DFT results

* Ba3Sc2IrO9 [Immm]: derived from Berry phases for the Born charges (r2SCAN) largest principal Born effective charge of Sc 5.91 e